DFT results

crystal & space group & system & observed & functional & remark & result \\
\hline
NbMo2 & P-3m1 & - & - & PET-OMAD-S (machine-learned potential) & - & formation enthalpy -0.07 eV/atom \\
MgZnNF(112̄0) surface & P6̄m2 & 7.0 Å thick film & - & LAK & - & ionisation energy 4.73 eV \\
NiZnSn₂ & P3̄m1 & - & - & GGA-PBE & - & average volume per atom 19.8 Å3/atom \\
stage-1 LiC₆(101̄0) surface & - & 11.2 Å thick film & - & r²SCAN & - & WF 5.70 eV \\
AgSe & F4̄3m & - & - & GGA-PBE & - & formation enthalpy 0.08 eV/atom \\
ordered Ta₀.₅Nb₀.₅P & Imm2 & neutral point defect V_Nb, 36-atom supercell, referenced to the pure elements & - & vdW-DF-C09 & doubtful: it includes the strain energy of another functional's geometry & ΔEf 4.81 eV \\
Ta5Si3 & Fmmm & neutral Ta vacancy (11-fold site), 32-atom cell & - & RPBE & - & DOS within ~0.4 eV of EF 0.353 states/eV per atom \\
In2GaAs3 & Imm2 & (100) surface, 8.5 Å film & - & GGA-PBE & - & E_surf 0.45 J m⁻² \\
SnSi₂Ge₃ & I4̄m2 & - & - & GGA-PBE & - & lattice parameter a 4.100 angstrom; length of lattice vector c 17.44 angstrom; ρ_calc 4.450 g/cm^3; average nearest-neighbour interatomic distance 2.485 angstrom; minimum pair distance r_min (H atoms omitted) 2.456 angstrom \\
scandia(0001) surface & R3̄c & 9.6 Å thick film & - & GGA-PBE & - & electron affinity 3.82 eV \\
hexagonal close-packed lutetium(0001) surface & - & 5.5 Å thick film & - & WC & - & DOS within ~0.2 eV of EF 2.700 states/eV per atom \\
B20 nickel monosilicide(001) surface & P2₁3 & 8.9 Å thick film & NiSi (Pnma): work function 4.82 eV & PW91 & - & WF 4.62 eV \\